| crystal | space group | system | theory | remark | defect formation energy [eV] |
|---|---|---|---|---|---|
| tetragonal Ga₂SbBi | P4̄m2, #115 | neutral Sb_Bi, 32-atom simulation cell, with respect to the elemental phases | DFT-HSE06 | doubtful: it includes the strain energy of another functional's geometry | -0.4 |
| monoclinic Ge₂BiSbSe₅ | Cm, #8 | neutral Bi_Sb, 36-atom simulation cell, with respect to the elemental phases | PET-OMat-S (machine-learned potential) | - | -0.2 |
| monoclinic InGa₃Al₂Sb₆ | C2, #5 | neutral Sb_Ga (site 1 of 3), 36-atom simulation cell, with respect to the elemental phases | DFT-HSE06 | doubtful: it includes the strain energy of another functional's geometry | 2.0 |
| Zr4PtSi | P4/mcc | neutral Pt interstitial, 24-atom cell, from the pure elements | r2SCAN+rVV10+SOC | - | 1.8 |
| tetragonal Hf₃TaFe₄ | P4/mmm, #123 | neutral Hf_Fe (14-fold site), 32-atom simulation cell, with respect to the elemental phases | PET-OMat-S (machine-learned potential) | - | 2.2 |
| Si5C7 | Pm | neutral C vacancy (site 6 of 7), 24-atom cell, Si-rich | MACE-MPA-0 (machine-learned potential) | - | 1.4 |
| orthorhombic RbO₄Br | Pnma, #62 | neutral Hᵢ, 48-atom simulation cell, with respect to the elemental phases | DFT-PBEsol | - | -0.6 |
| tetragonal Mg₂ZrPt₉ | P4/mmm, #123 | neutral Mg_Pt (site 1 of 4), 24-atom simulation cell, with respect to the elemental phases | DFT (LDA) | doubtful: it includes the strain energy of another functional's geometry | 0.4 |
| NaSr2LaS4 | P2/m | neutral S vacancy (next to 1 La, 2 Na and 3 Sr), 32-atom cell, from the pure elements | MACE-MPA-0 (machine-learned potential) | - | 3.9 |
| tetragonal EuZn₂Sn₂ | P4/nmm, #129 | neutral Eu_Zn (5-fold site), 30-atom simulation cell, with respect to the elemental phases | DFT-PBEsol | - | 1.2 |
| tetragonal Ba₂CaAu | P4/mmm, #123 | neutral V_Au, 32-atom simulation cell, with respect to the elemental phases | r2SCAN+SOC | doubtful: it includes the strain energy of another functional's geometry | 1.7 |
| tetragonal Zr₂AgAl₂ | P4/mbm, #127 | neutral Ag_Zr, 40-atom simulation cell, with respect to the elemental phases | DFT (LDA) | doubtful: it includes the strain energy of another functional's geometry | 1.7 |
| Hf2Rh6C | Fm-3m | neutral H interstitial, 36-atom cell, from the pure elements | MACE-MPA-0 (machine-learned potential) | - | 0.3 |
| A15 Nb₃Sb | - | neutral V_Sb, antimony-rich, 32 atoms/cell | DFT-PBEsol | - | 5.6 |
| trigonal Ta₄Nb₂C₃ | P3m1, #156 | neutral Bᵢ, 36-atom simulation cell, with respect to the elemental phases | DFT (LDA) | doubtful: it includes the strain energy of another functional's geometry | -0.7 |
| In5P2As2Sb | Cm | neutral Sb-on-In antisite (next to 3 P and 1 Sb), 30-atom cell, from the pure elements | r2SCAN+SOC | doubtful: it includes the strain energy of another functional's geometry | 2.1 |
| trigonal Ti₅NbC₂N₄ | P3m1, #156 | neutral Nb_Ti (site 4 of 5), 48-atom simulation cell, with respect to the elemental phases | TM | doubtful: it includes the strain energy of another functional's geometry | 1.3 |
| rhombohedral Y₈GaP₃Se₄ | R3̄m, #166 | neutral V_P, 32-atom simulation cell, with respect to the elemental phases | PET-OMAD-S (machine-learned potential) | - | 4.0 |
| tetragonal Ba₂Ca₄Bi₃F₂ | I4/mmm, #139 | neutral V_Bi (9-fold site), 33-atom simulation cell, with respect to the elemental phases | DFT-r2SCAN | - | 4.2 |
| CeFe4As12 | Im-3 | neutral N interstitial, 34-atom cell, from the pure elements | optPBE-vdW | doubtful: it includes the strain energy of another functional's geometry | 2.7 |
| orthorhombic Zn₈SSeTe₆ | Pmm2, #25 | neutral V_Te (site 1 of 3), 32-atom simulation cell, with respect to the elemental phases | r2SCAN+D3(BJ) | - | 3.5 |
| La4CSe3 | P2/c | neutral La vacancy (next to 2 C and 4 Se), 32-atom cell, from the pure elements | DFT-HSE06 | doubtful: it includes the strain energy of another functional's geometry | 3.0 |
| SrZr2Pt2 | I4/mmm | neutral Sr vacancy, 25-atom cell, from the pure elements | DFT-HSE06 | doubtful: it includes the strain energy of another functional's geometry | 2.6 |
| tetragonal CdZnI₄ | P4̄m2, #115 | neutral V_Zn, 24-atom simulation cell, with respect to the elemental phases | HSE06+D3(BJ) | doubtful: it includes the strain energy of another functional's geometry | 3.3 |
| rhombohedral K₂SnTeO₆ | R3, #146 | neutral Kᵢ, 40-atom simulation cell, with respect to the elemental phases | AM05 | doubtful: it includes the strain energy of another functional's geometry | 0.1 |
| tetragonal SmCoSb₂ | P4/nmm, #129 | neutral V_Co, 32-atom simulation cell, with respect to the elemental phases | SevenNet-0 (machine-learned potential) | - | -0.1 |
| monoclinic HfZr₂TaSe₈ | P2/m, #10 | neutral V_Zr (site 1 of 2), 24-atom simulation cell, with respect to the elemental phases | r2SCAN+D3(BJ) | doubtful: two programs disagree under rev-vdW-DF2 | 7.6 |
| rhombohedral Hf₇C₃ | R3̄m, #166 | neutral V_Hf (site 1 of 4), hafnium-rich, 30 atoms/cell | r2SCAN+SOC | doubtful: it includes the strain energy of another functional's geometry | 3.2 |
| rhombohedral Ba₂Pd₃In | R3̄m, #166 | neutral V_In, 24-atom simulation cell, with respect to the elemental phases | r2SCAN+SOC | - | 1.5 |
| tetragonal Y₂Ir₃NiAl₄ | P4̄m2, #115 | neutral Niᵢ, 30-atom simulation cell, with respect to the elemental phases | DFT-r2SCAN | - | 1.1 |
| rhombohedral Ti₃Mo₂Al₂C₃ | R3m, #160 | neutral V_C (site 3 of 3), 40-atom simulation cell, with respect to the elemental phases | SevenNet-0 (machine-learned potential) | - | 1.8 |
| Pb2CdSeTe2 | P-3m1 | neutral Te-on-Pb antisite, 24-atom cell, from the pure elements | DFT (LDA) | doubtful: it includes the strain energy of another functional's geometry | 1.2 |